{"formula": "Y3Ru2Zn4", "sg": "C2/m", "xc": "GGA-PBEsol", "frequency of the lowest Γ-point optical mode (negative values denote imaginary frequencies) [cm-1]": 45.95}
{"formula": "Li2SiTe3", "sg": "Imm2, No. 44", "xc": "PET-OMAD-S+D3(BJ) (machine-learned potential)", "frequency of the lowest Γ-point optical mode (negative values denote imaginary frequencies) [cm-1]": 31.49}
{"formula": "Al4InP4N", "sg": "Imm2, No. 44", "xc": "GGA-PBEsol", "frequency of the lowest Γ-point optical mode (negative values denote imaginary frequencies) [cm-1]": 74.90}
{"formula": "Co8Fe2WV", "sg": "P-4m2, No. 115", "xc": "MACE-MPA-0 (machine-learned potential)", "frequency of the lowest Γ-point optical mode (negative values denote imaginary frequencies) [cm-1]": 18.12}
{"formula": "Pb6SnS3Se4", "sg": "Cm", "xc": "MACE-MPA-0 (machine-learned potential)", "frequency of the lowest Γ-point optical mode (negative values denote imaginary frequencies) [cm-1]": 16.54}
{"formula": "Al6TiCo", "sg": "P-6m2, No. 187", "xc": "MACE-MPA-0 (machine-learned potential)", "frequency of the lowest Γ-point optical mode (negative values denote imaginary frequencies) [cm-1]": -73.52}
{"formula": "NiPtCoCu3", "sg": "P4mm, No. 99", "xc": "SevenNet-l3i5 (machine-learned potential)", "frequency of the lowest Γ-point optical mode (negative values denote imaginary frequencies) [cm-1]": 76.85}
{"formula": "Zn3HgSe4", "sg": "Pmm2", "xc": "GGA-PBEsol", "frequency of the lowest Γ-point optical mode (negative values denote imaginary frequencies) [cm-1]": 30.49}
{"formula": "CdCu2Sc3", "sg": "P4/mmm, No. 123", "xc": "GGA-PBEsol", "frequency of the lowest Γ-point optical mode (negative values denote imaginary frequencies) [cm-1]": 86.59}
{"formula": "Nb3Ni2", "sg": "P63/mmc", "xc": "HSE", "frequency of the lowest Γ-point optical mode (negative values denote imaginary frequencies) [cm-1]": 75.21}
{"formula": "ordered Hf0.5Ti2.5Ga2", "sg": "P4/m, No. 83", "xc": "PET-OMat-S (machine-learned potential)", "frequency of the lowest Γ-point optical mode (negative values denote imaginary frequencies) [cm-1]": 85.57}
{"formula": "In3KP2Te2", "sg": "P-4m2, No. 115", "xc": "r²SCAN", "frequency of the lowest Γ-point optical mode (negative values denote imaginary frequencies) [cm-1]": 14.78}
{"formula": "In3La6PSe2", "sg": "C2/m, No. 12", "xc": "GGA-PBEsol", "frequency of the lowest Γ-point optical mode (negative values denote imaginary frequencies) [cm-1]": 38.74}
{"formula": "copper(II) metavanadate", "sg": "Amm2, No. 38", "xc": "MACE-MPA-0+D3(BJ) (machine-learned potential)", "frequency of the lowest Γ-point optical mode (negative values denote imaginary frequencies) [cm-1]": 50.07}
{"formula": "GaRbAsH", "sg": "P6_3mc, No. 186", "xc": "MACE-MPA-0+D3(BJ) (machine-learned potential)", "frequency of the lowest Γ-point optical mode (negative values denote imaginary frequencies) [cm-1]": 46.55}
{"formula": "GeSi5", "sg": "P-3m1, No. 164", "case": "+1% uniaxial strain along [0001]", "xc": "r²SCAN", "frequency of the lowest Γ-point optical mode (negative values denote imaginary frequencies) [cm-1]": 61.19}
{"formula": "PtHfSi", "sg": "P-62m, No. 189", "xc": "GGA-PBEsol", "frequency of the lowest Γ-point optical mode (negative values denote imaginary frequencies) [cm-1]": 61.55}
{"formula": "BiIrTi6", "sg": "Pm-3, No. 200", "xc": "HSE", "frequency of the lowest Γ-point optical mode (negative values denote imaginary frequencies) [cm-1]": 98.51}
{"formula": "Ga4InNAs4", "sg": "R3m, No. 160", "xc": "PET-MAD-S 1.6 (machine-learned potential)", "frequency of the lowest Γ-point optical mode (negative values denote imaginary frequencies) [cm-1]": 40.99}
{"formula": "In3YLa2S6", "sg": "C2/m, No. 12", "xc": "SevenNet-0 (machine-learned potential)", "frequency of the lowest Γ-point optical mode (negative values denote imaginary frequencies) [cm-1]": 25.95}
{"formula": "Y2TaN3O", "sg": "Immm", "xc": "HISS", "frequency of the lowest Γ-point optical mode (negative values denote imaginary frequencies) [cm-1]": -205.5}
{"formula": "C12H10N2Te2", "sg": "P1, No. 1", "case": "at 4.5 GPa", "xc": "r2SCAN+D3(BJ)", "frequency of the lowest Γ-point optical mode (negative values denote imaginary frequencies) [cm-1]": 59.68}
{"formula": "CuRh4Sr2Sb3", "sg": "P-4m2, No. 115", "xc": "SevenNet-l3i5 (machine-learned potential)", "frequency of the lowest Γ-point optical mode (negative values denote imaginary frequencies) [cm-1]": 47.55}
{"formula": "TiCdRb2O4", "sg": "I-4, No. 82", "xc": "r2SCAN+D3(BJ)", "frequency of the lowest Γ-point optical mode (negative values denote imaginary frequencies) [cm-1]": 68.37, "relative permittivity ε_r (electronic contribution, averaged over directions)": 3.222, "long-wavelength refractive index n_∞ averaged over polarisation directions": 1.795, "refractive index difference n_e − n_o": -0.051}